First-principles data

Mg2Zn2S3Se in P4/mmm, no. 123 by HSE06 -> formation energy -1.03 eV per atom
GaAl2P3 in P3m1, no. 156, Ga-site B (site 2 of 2), 1 in 8 by r2SCAN -> lattice constant a 3.833 Å, lattice constant c 18.94 Å, mean distance from the doped site to its 4 nearest neighbours 2.103 Å, change in volume per atom -1.936 %
TiRh3 in P63/mmc, Au substituting for Rh, 1 in 18 by r2SCAN -> substitution energy 0.44 eV
Al5Ga3P4As4 in Cm, no. 8 by r2SCAN+D4 (remark: doubtful) -> static dielectric constant 12.2
ordered In0.875Ga0.125Se in R3m, no. 160, free-standing 2D crystal, 2 layers by vdW-DF -> electron affinity 4.99 eV
Ti2Rh in I4/mmm, no. 139, (001) facet, 9.7 Å film by vdW-DF-C09 -> density of states within about 0.2 eV of the Fermi level 1.511 states/eV per atom
Ni2CuAl5 in R3m, (11-20) surface, 4.2 Å film by PBEsol -> surface energy 1.52 J/m²
CaAsP2 in P-1, no. 2 by SCAN (remark: doubtful: it includes the strain energy of another functional's geometry) -> formation energy -0.70 eV per atom